{"compound": "wurtzite ZnO", "space_group": "P63mc", "system": "Cu on Zn's site next to a vacancy of O, charge -1, atom: Zn with 3 O at 2.01 to 2.02 Å and 1 Cu at 2.52 Å, 1.7 Å from the defect", "method": "r2SCAN", "ground-state partial charge on zinc from Bader analysis [e]": 0.95, "shift in the QTAIM atomic charge of Zn from its value in the defect-free crystal [e]": -0.32}
{"compound": "InGaZnO₄ (indium gallium zinc oxide)", "space_group": "P2/m, No. 10", "system": "O–O defect pair (Oᵢ–Oᵢ), Ga and Zn in ordered rows, defect charge -2, O site: O–Ga 1.89–1.90 Å (×2), O–Zn 1.99–2.34 Å (×2)", "method": "r2SCAN", "Bader charge of one Zn atom 3.1 Å from the defect center [e]": 1.33, "Bader charge of one O atom 3.2 Å from the defect center [e]": -1.30, "Bader charge of one O atom 3.7 Å from the defect center [e]": -1.31, "Bader charge of one O atom 3.9 Å from the defect center [e]": -1.27}